[PBEsol ΔSCF on r²SCAN+rVV10 geometries] clean (010) surface of β-Ga2O3, surface Ga atom (bonded to 3 O, and to O of the adsorbate; 0.1 Å below the adsorbate-free surface's top heavy atom) beside intact adsorbed iPrOH, 0.73 nm⁻² coverage (remark: its lab check passed, but had no case like this; the surface is metastable, as it has a lower form): core-level Ga 2p3/2 binding-energy shift (relative to the substrate's own line) = -0.11 eV
[r²SCAN ΔSCF on r²SCAN+rVV10 geometries] pristine GaN (10-10) facet, surface Ga atom (bonded to 3 N, and to O of the adsorbate; level with the adsorbate-free surface's top heavy atom; one of 2 alike) beside reacted HCOOH (split into CHO2 (on Ga) and H (on N)), 1.01 nm⁻² coverage (remark: its lab check passed, but had no case like this; other products may be lower): core-level Ga 2p3/2 binding-energy shift (relative to the substrate's own line) = 0.25 eV, initial-state part of the Ga 2p3/2 shift (relative to the substrate's own line) = -0.04 eV, final-state (screening) part of the Ga 2p3/2 shift (relative to the substrate's own line) = 0.29 eV
[RPBE ΔSCF on r²SCAN+rVV10 geometries] adsorbate-free Ir(111), Ga atom (in C2H5Ga; bonded to C, and to 3 Ir of the surface) of reacted GaEt3 (split into C2H5Ga (on Ir) and 2 × C2H5 (on Ir)), 0.98 nm⁻² coverage (remark: not checked against measurements; other products may be lower): core-level Ga 2p3/2 binding-energy shift (relative to Ga bonded to 3 C in gaseous GaEt3, after adding the adsorbate-free surface's work function) = -1.17 eV